Calculated properties

La2NiC4 (space group Ibam) by r²SCAN -> unscreened plasma frequency 2.56 eV, square root of the mean-square Fermi velocity 3.91 ×10⁵ m/s, resistivity–mean free path product (ρλ) 30.6 ×10⁻¹⁶ Ω m², smallest intraband plasma frequency 2.05 eV, highest plasma frequency ωp in any direction 3.08 eV, resistivity–mean free path product along the best axis 22.7 ×10⁻¹⁶ Ω m²
Pd2Cu3Au (space group Cmmm) by r²SCAN -> unscreened plasma frequency 5.92 eV, square root of the mean-square Fermi velocity 8.62 ×10⁵ m/s, resistivity–mean free path product (ρλ) 12.6 ×10⁻¹⁶ Ω m², smallest intraband plasma frequency 5.85 eV, highest plasma frequency ωp in any direction 6.05 eV, resistivity–mean free path product along the best axis 12.2 ×10⁻¹⁶ Ω m²
Fe2ZnGa (space group P4/mmm) by r²SCAN -> unscreened plasma frequency 4.16 eV, square root of the mean-square Fermi velocity 4.07 ×10⁵ m/s, resistivity–mean free path product (ρλ) 12.3 ×10⁻¹⁶ Ω m², smallest intraband plasma frequency 4.02 eV, highest plasma frequency ωp in any direction 4.44 eV, resistivity–mean free path product along the best axis 11.0 ×10⁻¹⁶ Ω m²
TiNbVZn (space group P4mm) by r²SCAN -> unscreened plasma frequency 3.02 eV, square root of the mean-square Fermi velocity 2.33 ×10⁵ m/s, resistivity–mean free path product (ρλ) 13.7 ×10⁻¹⁶ Ω m², smallest intraband plasma frequency 2.69 eV, highest plasma frequency ωp in any direction 3.17 eV, resistivity–mean free path product along the best axis 12.1 ×10⁻¹⁶ Ω m²
Pd6Ag5Te (space group Immm) by r²SCAN -> unscreened plasma frequency 4.03 eV, square root of the mean-square Fermi velocity 5.93 ×10⁵ m/s, resistivity–mean free path product (ρλ) 19.0 ×10⁻¹⁶ Ω m², smallest intraband plasma frequency 3.65 eV, highest plasma frequency ωp in any direction 4.54 eV, resistivity–mean free path product along the best axis 16.2 ×10⁻¹⁶ Ω m²
SrZrPt (space group P4/nmm) by r²SCAN -> unscreened plasma frequency 3.60 eV, square root of the mean-square Fermi velocity 4.22 ×10⁵ m/s, resistivity–mean free path product (ρλ) 16.9 ×10⁻¹⁶ Ω m², smallest intraband plasma frequency 1.38 eV, highest plasma frequency ωp in any direction 4.30 eV, resistivity–mean free path product along the best axis 11.8 ×10⁻¹⁶ Ω m²
Sc2ZrCo4Ge4 (space group Immm) by r²SCAN -> unscreened plasma frequency 1.53 eV, square root of the mean-square Fermi velocity 1.60 ×10⁵ m/s, resistivity–mean free path product (ρλ) 36.5 ×10⁻¹⁶ Ω m², smallest intraband plasma frequency 1.43 eV, highest plasma frequency ωp in any direction 1.69 eV, resistivity–mean free path product along the best axis 31.2 ×10⁻¹⁶ Ω m²
WMo3 (space group Cmmm) by r²SCAN -> unscreened plasma frequency 8.03 eV, square root of the mean-square Fermi velocity 8.82 ×10⁵ m/s, resistivity–mean free path product (ρλ) 7.08 ×10⁻¹⁶ Ω m², smallest intraband plasma frequency 7.86 eV, highest plasma frequency ωp in any direction 8.17 eV, resistivity–mean free path product along the best axis 6.69 ×10⁻¹⁶ Ω m²
Fe3Co3Ni2 (space group Immm) by r²SCAN -> unscreened plasma frequency 6.30 eV, square root of the mean-square Fermi velocity 6.21 ×10⁵ m/s, resistivity–mean free path product (ρλ) 10.7 ×10⁻¹⁶ Ω m², smallest intraband plasma frequency 6.23 eV, highest plasma frequency ωp in any direction 6.41 eV, resistivity–mean free path product along the best axis 10.3 ×10⁻¹⁶ Ω m²
UPd2Si2 (space group I4/mmm) by r²SCAN -> unscreened plasma frequency 2.93 eV, square root of the mean-square Fermi velocity 3.02 ×10⁵ m/s, resistivity–mean free path product (ρλ) 18.6 ×10⁻¹⁶ Ω m², smallest intraband plasma frequency 2.88 eV, highest plasma frequency ωp in any direction 3.04 eV, resistivity–mean free path product along the best axis 17.5 ×10⁻¹⁶ Ω m²
BaAlBi2 (space group Cmcm) by r²SCAN+rVV10 -> unscreened plasma frequency 4.14 eV, square root of the mean-square Fermi velocity 8.67 ×10⁵ m/s, resistivity–mean free path product (ρλ) 26.9 ×10⁻¹⁶ Ω m², smallest intraband plasma frequency 1.51 eV, highest plasma frequency ωp in any direction 5.70 eV, resistivity–mean free path product along the best axis 15.0 ×10⁻¹⁶ Ω m²
Sc3Bi2Se (space group C2/m) by r²SCAN+rVV10 -> unscreened plasma frequency 3.25 eV, square root of the mean-square Fermi velocity 4.89 ×10⁵ m/s, resistivity–mean free path product (ρλ) 23.2 ×10⁻¹⁶ Ω m², smallest intraband plasma frequency 3.01 eV, highest plasma frequency ωp in any direction 3.38 eV, resistivity–mean free path product along the best axis 21.5 ×10⁻¹⁶ Ω m²
Ni3Pd5 (space group P4/mmm) by r²SCAN -> unscreened plasma frequency 6.11 eV, square root of the mean-square Fermi velocity 4.36 ×10⁵ m/s, resistivity–mean free path product (ρλ) 7.79 ×10⁻¹⁶ Ω m², smallest intraband plasma frequency 5.56 eV, highest plasma frequency ωp in any direction 6.36 eV, resistivity–mean free path product along the best axis 6.85 ×10⁻¹⁶ Ω m²
Zr3Zn3Ga (space group Imm2) by r²SCAN -> unscreened plasma frequency 2.66 eV, square root of the mean-square Fermi velocity 2.76 ×10⁵ m/s, resistivity–mean free path product (ρλ) 21.6 ×10⁻¹⁶ Ω m², smallest intraband plasma frequency 1.59 eV, highest plasma frequency ωp in any direction 3.30 eV, resistivity–mean free path product along the best axis 15.6 ×10⁻¹⁶ Ω m²
AgTeBr4 (space group Cccm) by r²SCAN+rVV10 -> unscreened plasma frequency 4.08 eV, square root of the mean-square Fermi velocity 11.3 ×10⁵ m/s, resistivity–mean free path product (ρλ) 33.5 ×10⁻¹⁶ Ω m², smallest intraband plasma frequency 0.28 eV, highest plasma frequency ωp in any direction 5.05 eV, resistivity–mean free path product along the best axis 21.8 ×10⁻¹⁶ Ω m²
NbVGeC (space group P-3m1) by r²SCAN -> unscreened plasma frequency 4.30 eV, square root of the mean-square Fermi velocity 4.23 ×10⁵ m/s, resistivity–mean free path product (ρλ) 13.3 ×10⁻¹⁶ Ω m², smallest intraband plasma frequency 3.72 eV, highest plasma frequency ωp in any direction 4.56 eV, resistivity–mean free path product along the best axis 11.9 ×10⁻¹⁶ Ω m²
MgPd6Sn (space group P4/mmm) by r²SCAN -> unscreened plasma frequency 4.51 eV, square root of the mean-square Fermi velocity 4.12 ×10⁵ m/s, resistivity–mean free path product (ρλ) 11.7 ×10⁻¹⁶ Ω m², smallest intraband plasma frequency 4.44 eV, highest plasma frequency ωp in any direction 4.63 eV, resistivity–mean free path product along the best axis 11.7 ×10⁻¹⁶ Ω m²
BaSrPtGa (space group R3m) by r²SCAN+rVV10 -> unscreened plasma frequency 3.33 eV, square root of the mean-square Fermi velocity 3.82 ×10⁵ m/s, resistivity–mean free path product (ρλ) 18.5 ×10⁻¹⁶ Ω m², smallest intraband plasma frequency 2.38 eV, highest plasma frequency ωp in any direction 3.71 eV, resistivity–mean free path product along the best axis 15.5 ×10⁻¹⁶ Ω m²
LaZn2Al (space group Amm2) by r²SCAN -> unscreened plasma frequency 2.37 eV, square root of the mean-square Fermi velocity 3.77 ×10⁵ m/s, resistivity–mean free path product (ρλ) 37.6 ×10⁻¹⁶ Ω m², smallest intraband plasma frequency 2.19 eV, highest plasma frequency ωp in any direction 2.50 eV, resistivity–mean free path product along the best axis 34.7 ×10⁻¹⁶ Ω m²
NbPd6Au (space group P4/mmm) by r²SCAN -> unscreened plasma frequency 4.32 eV, square root of the mean-square Fermi velocity 4.83 ×10⁵ m/s, resistivity–mean free path product (ρλ) 14.5 ×10⁻¹⁶ Ω m², smallest intraband plasma frequency 3.18 eV, highest plasma frequency ωp in any direction 4.78 eV, resistivity–mean free path product along the best axis 12.2 ×10⁻¹⁶ Ω m²
Mg2Au3Zn (space group P4/mmm) by r²SCAN -> unscreened plasma frequency 8.10 eV, square root of the mean-square Fermi velocity 13.1 ×10⁵ m/s, resistivity–mean free path product (ρλ) 10.1 ×10⁻¹⁶ Ω m², smallest intraband plasma frequency 7.16 eV, highest plasma frequency ωp in any direction 8.53 eV, resistivity–mean free path product along the best axis 9.25 ×10⁻¹⁶ Ω m²
La6Zn2In (space group Immm) by r²SCAN -> unscreened plasma frequency 1.81 eV, square root of the mean-square Fermi velocity 1.90 ×10⁵ m/s, resistivity–mean free path product (ρλ) 30.7 ×10⁻¹⁶ Ω m², smallest intraband plasma frequency 1.67 eV, highest plasma frequency ωp in any direction 1.95 eV, resistivity–mean free path product along the best axis 26.6 ×10⁻¹⁶ Ω m²
Mg2TaPd9 (space group P4/mmm) by r²SCAN -> unscreened plasma frequency 3.98 eV, square root of the mean-square Fermi velocity 3.93 ×10⁵ m/s, resistivity–mean free path product (ρλ) 14.4 ×10⁻¹⁶ Ω m², smallest intraband plasma frequency 2.86 eV, highest plasma frequency ωp in any direction 4.43 eV, resistivity–mean free path product along the best axis 12.4 ×10⁻¹⁶ Ω m²
Pt4CuGa (space group C2/m) by r²SCAN -> unscreened plasma frequency 6.32 eV, square root of the mean-square Fermi velocity 7.13 ×10⁵ m/s, resistivity–mean free path product (ρλ) 9.09 ×10⁻¹⁶ Ω m², smallest intraband plasma frequency 5.54 eV, highest plasma frequency ωp in any direction 7.37 eV, resistivity–mean free path product along the best axis 6.52 ×10⁻¹⁶ Ω m²
YSc3Cu4 (space group P4/mmm) by r²SCAN -> unscreened plasma frequency 4.79 eV, square root of the mean-square Fermi velocity 5.01 ×10⁵ m/s, resistivity–mean free path product (ρλ) 11.2 ×10⁻¹⁶ Ω m², smallest intraband plasma frequency 4.54 eV, highest plasma frequency ωp in any direction 4.90 eV, resistivity–mean free path product along the best axis 11.0 ×10⁻¹⁶ Ω m²
CaCu2In9 (space group I41/amd) by r²SCAN -> unscreened plasma frequency 3.96 eV, square root of the mean-square Fermi velocity 6.91 ×10⁵ m/s, resistivity–mean free path product (ρλ) 23.2 ×10⁻¹⁶ Ω m², smallest intraband plasma frequency 3.62 eV, highest plasma frequency ωp in any direction 4.56 eV, resistivity–mean free path product along the best axis 17.8 ×10⁻¹⁶ Ω m²
SrHg2 (space group Imma) by r²SCAN -> unscreened plasma frequency 4.01 eV, square root of the mean-square Fermi velocity 5.50 ×10⁵ m/s, resistivity–mean free path product (ρλ) 19.2 ×10⁻¹⁶ Ω m², smallest intraband plasma frequency 3.73 eV, highest plasma frequency ωp in any direction 4.31 eV, resistivity–mean free path product along the best axis 17.9 ×10⁻¹⁶ Ω m²
NbCoRu (space group P63/mmc) by r²SCAN -> unscreened plasma frequency 4.23 eV, square root of the mean-square Fermi velocity 3.98 ×10⁵ m/s, resistivity–mean free path product (ρλ) 12.3 ×10⁻¹⁶ Ω m², smallest intraband plasma frequency 4.00 eV, highest plasma frequency ωp in any direction 4.65 eV, resistivity–mean free path product along the best axis 11.1 ×10⁻¹⁶ Ω m²
MgIr2Ga (space group P4/mmm) by r²SCAN -> unscreened plasma frequency 6.97 eV, square root of the mean-square Fermi velocity 10.4 ×10⁵ m/s, resistivity–mean free path product (ρλ) 10.9 ×10⁻¹⁶ Ω m², smallest intraband plasma frequency 6.94 eV, highest plasma frequency ωp in any direction 7.02 eV, resistivity–mean free path product along the best axis 10.6 ×10⁻¹⁶ Ω m²
HfZrAs (space group P-62m) by r²SCAN -> unscreened plasma frequency 2.28 eV, square root of the mean-square Fermi velocity 3.04 ×10⁵ m/s, resistivity–mean free path product (ρλ) 30.7 ×10⁻¹⁶ Ω m², smallest intraband plasma frequency 1.89 eV, highest plasma frequency ωp in any direction 2.45 eV, resistivity–mean free path product along the best axis 27.0 ×10⁻¹⁶ Ω m²
Li3Pt2As (space group I41/amd) by r²SCAN -> unscreened plasma frequency 3.92 eV, square root of the mean-square Fermi velocity 5.73 ×10⁵ m/s, resistivity–mean free path product (ρλ) 19.6 ×10⁻¹⁶ Ω m², smallest intraband plasma frequency 3.26 eV, highest plasma frequency ωp in any direction 4.21 eV, resistivity–mean free path product along the best axis 16.7 ×10⁻¹⁶ Ω m²
Sr2IrZn2 (space group C2/m) by r²SCAN -> unscreened plasma frequency 2.86 eV, square root of the mean-square Fermi velocity 4.22 ×10⁵ m/s, resistivity–mean free path product (ρλ) 28.0 ×10⁻¹⁶ Ω m², smallest intraband plasma frequency 2.21 eV, highest plasma frequency ωp in any direction 3.20 eV, resistivity–mean free path product along the best axis 21.3 ×10⁻¹⁶ Ω m²